r2SCAN gives La substituting for Hf at the (-111) twin boundary in monoclinic HfO2 (substituting for Hf 0.8 Å from the boundary plane, charge -1, one solute atom per 1.32 nm²) (remark: not checked against measurements; no finite-size charge correction; the two grains differ in potential) an energy of the segregated solute minus that of the solute on a substitutional site in bulk HfO2 of -1.08 eV.